Calculated properties

DFT-r2SCAN gives Pt2AgIn2 (space group P4/mbm) a field gradient Vzz (Ag) of 10.0 ×10²¹ V/m², a field gradient's asymmetry (Ag) of 0.00, a field gradient Vzz (In) of 11.3 ×10²¹ V/m², a field gradient's asymmetry (In) of 0.80, a quadrupole coupling size (In) of 211 MHz and a highest NQR line (In) of 33.2 MHz.
DFT-r2SCAN predicts that the Sr-Cu-Al compound SrCu2Al5 (space group #71) has a plasma frequency of 5.01 eV, a rms Fermi velocity of 8.21 ×10⁵ m/s, a resistivity times mean free path of 17.2 ×10⁻¹⁶ Ω m², a lowest plasma frequency of 4.32 eV, a highest plasma frequency of 5.94 eV and a resistivity times mean free path along best axis of 12.8 ×10⁻¹⁶ Ω m².
DFT-r2SCAN predicts that Pr2HfS5 (space group Pnma) has a bulk modulus of 83 GPa.
DFT-r2SCAN gives the Sc-Co-Zn compound Sc2CoZn3 (space group #166) a states at the Fermi level per eV per atom of its element (Sc 3d) of 0.85, a states at the Fermi level per eV per atom of its element (Co 3d) of 0.41 and a states at the Fermi level per eV per atom of its element (Zn 3d) of 0.012.
DFT-r2SCAN gives the Y-Mg-Pd compound YMg5Pd6 (space group #10) an elastic constant (C46) of 0.5 GPa.
DFT-r2SCAN predicts that CaTiRuO6 (space group P-3) has a states at the Fermi level per eV per atom of its element (Ca 3d) of 0.050, a states at the Fermi level per eV per atom of its element (Ti 3d) of 0.080, a states at the Fermi level per eV per atom of its element (Ru 4d) of 1.52 and a states at the Fermi level per eV per atom of its element (O 2p) of 0.40.
DFT-r2SCAN predicts that the Ti-Co-Ga compound Ti2Co2Ga (space group #127) has a mean Bader charge (Ti) of 1.33 e, a mean Bader charge (Co) of -1.14 e and a mean Bader charge (Ga) of -0.39 e.
DFT-r2SCAN gives the W-Co-Ni compound WCoNi6 (space group #69) an energy of formation of 0.03 eV/atom.
DFT-r2SCAN predicts that the Sc-Mg compound ScMg15 (space group #187) has a bulk modulus of 41 GPa.
r2SCAN+rVV10 predicts that Ba2Bi (space group P4/nmm) has a hole mass (in the ab plane) of 1.2 m_e and a hole mass (along c) of 1.6 m_e.
DFT-r2SCAN predicts that Sc4ZnSnO (scandium zinc tin oxide) (space group #63) has an electrons per atom (filled shells, Sn 5p) of 3.5, a band centre from the Fermi level (filled shells, Sn 5p) of -2.52 eV, an electrons per atom (filled shells, O 2p) of 4.9 and a band centre from the Fermi level (filled shells, O 2p) of -6.82 eV.
DFT-r2SCAN predicts that CaTi2O5 (calcium titanium oxide) (space group #55) has a bulk over shear modulus of 2.06, a longitudinal sound speed of 7.86 km/s, a transverse sound speed of 4.27 km/s, a mean sound speed of 4.77 km/s, a Debye temperature of 623 K and a minimum lattice thermal conductivity of 1.8 W/(m K).
DFT-r2SCAN gives the Sr-Ca-Zn compound Sr3CaZn4 (space group #123) an absorption of a small sphere in water (400 to 700 nm) of 37 μm²/μm³ and an absorption of a small sphere in water (700 to 1350 nm) of 7.4 μm²/μm³.
DFT-r2SCAN gives NbIrP (niobium iridium phosphide) (space group #189) a field gradient Vzz (Nb) of -9.41 ×10²¹ V/m², a field gradient's asymmetry (Nb) of 0.22, a quadrupole coupling size (Nb) of 72.8 MHz and a highest NQR line (Nb) of 12.1 MHz.
r2SCAN+rVV10 predicts that scandium(III) telluride (space group #148) has a field gradient Vzz (Te) of -5.34 ×10²¹ V/m² and a field gradient's asymmetry (Te) of 0.79.
DFT-r2SCAN predicts that the Sc-Pt-Cu compound Sc2Pt3Cu4 (space group #12) has a mean interband ε2 from 800 to 2500 nm of 33.